According to DD-RSH-CAM, the Ni interstitial in GeSi3 (P-4m2, tetragonal) (alloy with an ordered atomic arrangement) has a dNN(Ni–Si) at q = +1 of 2.32 Å and a dNN(Ni–Si) at q = 0 of 2.27 Å. At the PBE0-D3(BJ) on r²SCAN+rVV10 geometries level, the reaction Si-C + NH3 → Si-NH2 + H-C of one molecule with one Si-C bond in Si40O40N18C10H14 model of amorphous SiOCN with 11 at.% hydrogen (one typical site, d(Si–C) = 1.88 Å, ∠Si–C–X = 106°, 106° and 129° to this bond, attacked Si coordination 2 O + 1 N + 1 C, leaving C coordination 2 H + 2 Si) (remark: the same calculation in r2SCAN+rVV10 missed its lab check on reaction energies; the glass is a bond-switching model) shows a net reaction energy E_rxn (reference: molecule in vacuum and empty glass matrix, negative values favorable) of 0.80 eV. At the optB88-vdW//r²SCAN+rVV10 level, tetrakis(ethylmethylamido)hafnium adsorbed on a full inhibitor layer of 3-hexyne (bound by hexyne → C6H9* + ½ H2; 3.4 per nm²) on bare (110) face of tungsten (surface cell area 1.48 nm²) (remark: not checked against measurements) shows an energy of molecular adsorption, with negative values meaning bound of -1.06 eV. According to PBEsol ΔSCF on r²SCAN+rVV10 geometries, a surface O atom (bonded to Ru, and to 2 Si of the adsorbate; 1.0 Å above the adsorbate-free surface's top heavy atom) beside reacted trisilylamine (split into H4NSi3 (on O and Ru) and 5 × H (on Ru)) on (0001) face of ruthenium with 25% of its hcp hollows filled by oxygen in a 2×2 superstructure (adsorbate coverage of 0.99 per nm²) (remark: its lab check passed, but had no case like this; other products may be lower) has an EB(O 1s) (EF = 0, calibrated to one experimental line) of 531.33 eV. At the HSE06 on r²SCAN geometries level, an O atom (bonded to 1 Ga and 2 Zn; to 4 Zn without the defect; 2.65 Å from the defect) at an O vacancy holding two H (charge 0; as two H on metals; the missing O was bonded to 2 Ga and 1 Zn; nearest metals Ga at 1.7 Å, Zn at 1.9 Å, Ga at 2.9 Å, Zn at 3.4 Å and Zn at 3.6 Å) in amorphous oxide of Ga and Zn in the atomic ratio 1:5 (remark: such values missed their lab check; a learned potential made the glass; includes a lasting rearrangement of the glass) shows a ¹⁷O C_Q of 4.60 MHz. At the r2SCAN level, O_i migration in CuAu-I ordered InGaAs2 (P-4m2, tetragonal) (an ordered alloy, path: the lowest for long-range travel within one plane, charge 0) (remark: a rival form or path lies close; it may have changed its form; not checked against measurements) shows a migration barrier Em (ε_biaxial = +2%, (001) plane) of 1.429 eV. According to RPBE//rev-vdW-DF2, Hf(HCl)(NH2)Cl2 adsorbed on Hf/N-terminated HfN(100) (remark: the same calculation in rev-vdW-DF2 missed its lab check; the program warned about an electronic state) has a formation energy relative to Hf(s), HCl(g), NH3(g) and H2(g) of -4.56 eV. According to transition-state theory on CCSD(T)//PBE0-D3(BJ), the gas-phase reaction ZnH(iBu) → ZnH2 + Me2C=CH2 (remark: not checked against measurements) has a log10[k∞(200 °C)/s⁻¹] of -5.8, a log10[k∞(300 °C)/s⁻¹] of -2.4 and a log10[k∞(400 °C)/s⁻¹] of 0.0. According to r²SCAN+rVV10, the band of the umbrella of CH3 bonded to Si (3 modes per cell) at the reacting site after the step O-H* + SiMe3(NMe2) → O-SiMe3* + HNMe2 on silicon (100)-(2×1) surface with one OH group and one hydrogen atom per dimer and the groups lined up on one side of the row (1.2 nm² surface cell) (remark: not checked against measurements; this method's intensities are noisy on Si and Ge, and weak ones by twofold or more; the product may have lower forms) has an infrared intensity I⊥ (per cell, field perpendicular to the surface plane) of 17 km/mol. At the r2SCAN level, Gd,Ti-codoped polar orthorhombic (Pca2_1) ZrO2 with Gd on 6.25% and Ti on 3.12% of the cation sites and compensating vacancies on 1.56% of the O sites (σ = 0, Zr29Gd2TiO63 SQS (one configuration), lowest path found for P reversal of 32 f.u., no constraint on the path) (remark: not checked against measurements) shows a ferroelectric switching barrier of 13.5 meV per formula unit. At the ωB97M-V//PBE0-D3(BJ) level, the gas-phase reaction Zr(NMe2)3(OEt) → Zr(NMe2)2(OEt) + NMe2 (remark: not checked against measurements) shows a bond-breaking enthalpy at 298 K of 365.2 kJ mol⁻¹, a ΔrG (298 K, 1 bar) of 312 kJ mol⁻¹, a ΔrG (500 K, 1 bar) of 274 kJ mol⁻¹ and a ΔrG (700 K, 1 bar) of 237 kJ mol⁻¹. At the r²SCAN-D4//ωB97X-D3(BJ) level, gaseous MoBr2(CO)⁻ (quartet, anion of: dibromo(carbonyl)molybdenum) (remark: the doublet is spin-contaminated, so the true gap may differ much) shows an electronic energy difference E(doublet) − E(quartet) of 0.22 eV. At the r2SCAN level, a Rh atom occupying a Ge lattice site in zinc-blende GeSi shows a no. of unpaired e⁻ (charge +1) of 0.0, a no. of unpaired e⁻ (charge 0) of 1, a no. of unpaired e⁻ (charge -1) of 0.0 and an on-site magnetic moment of Rh in the 0 charge state, integrated over the PAW sphere of 0.21 Bohr magnetons. At the r2SCAN level, an O atom (of a hydroxyl; neighbours In at 2.15 Å (which has 6 O), In at 2.18 Å (6 O), In at 2.54 Å (6 O); H at 0.993 Å; 0.99 Å from the defect) at interstitial H (charge +1; as a hydroxyl; nearest metals In at 2.6 Å, Zn at 2.6 Å, In at 2.7 Å, In at 2.9 Å and In at 3.0 Å) in amorphous oxide of In and Zn in the atomic ratio 1:1 (remark: not checked against measurements; a learned potential made the glass; includes a lasting rearrangement of the glass; without the cell's charged background, about 0.2 eV higher per unit of positive charge; with the core hole its sign may differ) shows an initial-state oxygen 1s core-electron binding energy minus its mean value in the film without defects of 0.74 eV and an initial-state O 1s core-level binding energy shift relative to the same atom in the defect-free structure of 0.99 eV. According to harmonic transition-state theory on r²SCAN+rVV10//rev-vdW-DF2, the dissociation of adsorbed SiClI3 into adsorbed SiI3 and adsorbed Cl on the Si-terminated (021) surface of C49-TiSi2 (indexed with a < c < b) (remark: the same calculation in rev-vdW-DF2 missed its lab check on barriers; the surface itself rearranges; an adsorbate has partly split; the path may rise further; only an estimate, as no saddle converged; further bonds break past the saddle) has a log10 of the reverse rate coefficient in s⁻¹ per surface site at 300 °C, for unit coverages of the reacting species of -2.8. At the r2SCAN level, the Σ99 (771)[1-10] symmetric tilt grain boundary in rock-salt TiN (remark: not checked against measurements; a lower structure may exist) shows a work of separation relative to the crystal's relaxed free surfaces of 4.15 J/m^2. At the r²SCAN ΔSCF on r²SCAN+rVV10 geometries level, a surface O atom (bonded to Zn, and to Sn of the adsorbate; accepting an H bond from O; 0.5 Å above the adsorbate-free surface's top heavy atom) beside the adsorbed product of the step O-H* + Sn(NMe2)4 → O-Sn(NMe2)3* + HNMe2 on hydroxylated (0001) surface of wurtzite ZnO with 5.6 bridging OH groups per nm² (adsorbate coverage of 0.92 per nm²) (remark: its lab check passed, but had no case like this; the slab has an unscreened polarization field; the product may have lower forms) shows a core-hole screening contribution to the O 1s BE shift relative to the substrate signal of 0.02 eV. At the ωB97X-D3(BJ) level, the transition state of the gas-phase oxidative addition Co(CO)2(NO) + HCl → CoHCl(CO)2(NO) (singlet path) (remark: spin-contaminated) shows a d(Cl–H) of the breaking bond of 1.76 Å, a Cl-H Mayer bond order (breaking bond) of 0.28, a bond-forming Co···Cl distance of 2.28 Å, a Mayer bond order of the forming Co-Cl bond of 0.71, a bond-forming Co···H distance of 1.49 Å and a Mayer bond order of the forming Co-H bond of 0.58. At the PBE0-D3(BJ)//ωB97X-D3(BJ) level, the gas-phase dissociation MoEtCl3 → MoCl3 + C2H5 (remark: not checked against measurements) shows a bond cleavage energy at 0 K of 2.17 eV. According to r²SCAN+rVV10, (cyclopentadienyl)tris(dimethylamido)hafnium adsorbed on a full inhibitor layer of acetic acid (bound by AcOH + OH* → C2H3O2* + H2O; 6.7 per nm²), less one molecule per cell, on amorphous HfO2 surface with an OH density of 6.7 nm⁻² (surface cell area 1.19 nm²) (remark: not checked against measurements; a better pose may have been missed; one patch of a glass that a learned potential made) has an energy of molecular adsorption, with negative values meaning bound of -0.78 eV. According to r2SCAN, an O atom (bonded to 4 In; 3.25 Å from the defect) at interstitial H (charge -1; as H on metal; nearest metals Zn at 1.7 Å, In at 2.0 Å, Zn at 2.7 Å, In at 2.8 Å and In at 3.2 Å) in amorphous oxide of In and Zn in the atomic ratio 2:1 (remark: such values missed their lab check; a learned potential made the glass; usually not the lowest form at this charge) has a ¹⁷O C_Q of 4.12 MHz and an asymmetry ηQ of the quadrupole coupling tensor of 0.40. At the DD-r²SCAN level, a Be atom occupying a C lattice site in 4H-silicon carbide (at the k site of C, total magnetic moment 1 μ_B for q = -1 and 0 μ_B for q = -2) (remark: the same atoms are lower as another defect; such values missed their lab check) shows a full width at half maximum of the emission band at 0 K for electron capture at charge -1 of 0.39 eV and a full width at half maximum of the emission band at 0 K for hole capture at charge -2 of 0.40 eV. At the transition-state theory on r²SCAN+rVV10 level, the reaction Mo(C6H6)2 → Mo(C6H6)* + C6H6 on AlN(0001) with three NH2 and one NH3 per four surface Al atoms (lateral cell area 1.00 nm², under 10 Pa of gas) (remark: this method missed its lab check on sticking probabilities; a lower path may exist; a structure isn't fully relaxed; an upper limit; from a constrained structure, not a true saddle; the polar slab has an unscreened field; with estimated vibrations) shows a log10 of the reactive uptake coefficient at 250 °C of -21.1. According to ωB97M-V//ωB97X-D3(BJ), gaseous SbI2⁻ (triplet, anion of: antimony diiodide) (remark: a ground state's spin is unsure) has an electronic energy of the singlet state with respect to the triplet state of -0.04 eV. At the B3LYP-D4/C-PCM with no outer waters level, aqueous C4H5O6⁻ (singlet, protonated at alcohol O ×2 and carboxyl O; ligand, in any protonation state: L-tartrate) shows a largest harmonic wavenumber of 3744 cm^-1. According to r2SCAN, a V_O filled by one H in amorphous In-Zn-O, In:Zn = 1:5 (total charge -1, r(H–Zn) = 1.74 Å, r(H–In) = 2.27 Å, r(H···O) = 2.75 Å to the nearest O) (remark: a learned potential made the glass; this method's wavenumbers just missed their lab check) has a highest harmonic vibrational frequency of H of 1044 cm^-1 and a net charge on H by Bader partitioning of -0.50 e. At the r²SCAN+rVV10 level, the band of the antisymmetric deformation of CH3 bonded to N (8 modes per cell) at the reacting site after the step O-H* + HfCp(NMe2)3 → O-Hf(C5H5)(NMe2)2* + HNMe2 on SiO2(101) (α-cristobalite, 4.9 single silanols/nm²) (1.6 nm² surface cell) (remark: such values missed their lab check in r2SCAN+rVV10; the product may have lower forms) shows an intensity-weighted average harmonic wavenumber of 1482 cm^-1 and a ν̃_harm with H replaced by ²H of 1064 cm^-1. According to r2SCAN, germanium (Fd-3m, cubic) ([110] compression with full transverse and shear relaxation) has a true stress in compression at 0.8% strain of 1.10 GPa, a true stress in compression at 2% strain of 2.84 GPa, a true stress in compression at 4% strain of 6.04 GPa, a true stress in compression at 6% strain of 9.61 GPa, a true stress in compression at 8% strain of 13.3 GPa and a true stress in compression at 10% strain of 16.9 GPa. At the PBE0-D3(BJ)//ωB97X-D3(BJ) level, TiCl3⁻ formation through loss of neutral GeH3 in DEA to gaseous Ti(GeH3)Cl3 (remark: not checked against measurements) shows a thermodynamic energy threshold E_thr at 0 K of -0.45 eV. According to LAK, CaZnSn (P6_3/mmc, hexagonal) (relaxed using the r2SCAN functional) has a (ρ₀λ)_a, constant mean free path of 88.9 ×10⁻¹⁶ Ω m², a resistivity–mean free path product for transport along c, constant-λ approximation of 260 ×10⁻¹⁶ Ω m² and a ratio λ/⟨σ⟩ of mean free path to direction-averaged conductivity (constant λ) of 114 ×10⁻¹⁶ Ω m². At the PBEsol level, perovskite SrHfO3 with 1 Sc for Hf and 1 Ta for Hf in 8 formula units (lowest arrangement found, stress-free, space group P-1, pseudocubic axes a ≤ b ≤ c) (remark: the same calculation in r2SCAN+rVV10 missed its lab check) shows a wavenumber of the soft transverse optical phonon polarised along a of 129 cm^-1, a soft-mode frequency along the b axis of 135 cm^-1, a frequency of the soft mode polarized along c of 135 cm^-1, a fraction of the a-axis ionic permittivity due to the soft mode of 0.21, a fraction of the b-axis ionic permittivity due to the soft mode of 0.14 and a fractional soft-mode contribution to ε_ion along c of 0.10. According to r²SCAN+rVV10, Al0.83Sc0.17N (wurtzite), Y content 4.17% of cation sites (σ = 0, single SQS configuration, Al38Sc8Y2N48) has a mean BEC of N perpendicular to c of -2.68 e and a Z*33(N), mean, with axis 3 along c of -2.82 e.